{"compound": "MnCu4ZnIn2", "space_group": "P4/mmm", "method": "r²SCAN", "computed electronic band gap [eV]": 0.0}
{"compound": "Ta3Nb3Zn2", "space_group": "R32", "system": "1 + 1 superlattice", "method": "GGA-PBEsol", "computed electronic band gap [eV]": 0.0}
{"compound": "SnBaN2", "space_group": "I-42d, no. 122", "method": "AM05", "computed electronic band gap [eV]": 1.5}
{"compound": "PdIr2CoGe4", "space_group": "Pm, no. 6", "method": "r²SCAN", "computed electronic band gap [eV]": 0.0}
{"compound": "WNi4CoFe2", "space_group": "P4/mmm, no. 123", "system": "1/1 superlattice", "method": "GGA-PBEsol", "computed electronic band gap [eV]": 0.0}
{"compound": "VTe2", "space_group": "P-3m1, no. 164", "method": "LDA+SOC", "computed electronic band gap [eV]": 0.0}
{"compound": "GaInCr8", "space_group": "P4/n, no. 85", "system": "2/2 superlattice", "method": "HSE06", "computed electronic band gap [eV]": 0.0}
{"compound": "CrSCl", "system": "two-dimensional structure, bilayer, one layer rotated by 180°, Cl directly above Cl", "method": "HSE06", "computed electronic band gap [eV]": 2.4}
{"compound": "Zr3Hf3N2", "space_group": "R32, no. 155", "system": "1/1 superlattice", "method": "r²SCAN", "computed electronic band gap [eV]": 0.0}
{"compound": "VTaBi2O8", "space_group": "I-4m2, no. 119", "system": "1/1 superlattice", "method": "LDA", "computed electronic band gap [eV]": 2.8}
{"compound": "RhAlK2SeS3", "space_group": "Cm, no. 8", "system": "2/2 superlattice", "method": "HSE06", "computed electronic band gap [eV]": 2.6}
{"compound": "Ba4PbP", "space_group": "P4/mmm", "method": "GGA-PBEsol", "computed electronic band gap [eV]": 0.0}
{"compound": "BiRu2Sb", "space_group": "P21/c, no. 14", "system": "2/2 superlattice", "method": "GGA-PBEsol", "computed electronic band gap [eV]": 0.0}
{"compound": "PtSr3Ba2", "space_group": "Immm, no. 71", "method": "GGA-PBEsol", "computed electronic band gap [eV]": 0.0}
{"compound": "MgPbBi2", "space_group": "P4/mmm", "method": "HSE06", "computed electronic band gap [eV]": 0.0}
{"compound": "AlCoFeMnSc2", "space_group": "P2/m, no. 10", "system": "2/2 superlattice", "method": "r²SCAN", "computed electronic band gap [eV]": 0.0}